Simulation summary

When SiH₃(NiPr₂) adsorbate on the (0001) surface of α-quartz SiO₂ with a geminal silanol coverage of 9.7 per nm² (not dissociated, surface concentration 0.70E14 cm-2) is calculated with rev-vdW-DF2//r2SCAN+rVV10 (remark: the same calculation in r2SCAN+rVV10 missed its lab check), the adsorption energy, negative when adsorption is favourable is -0.61 eV.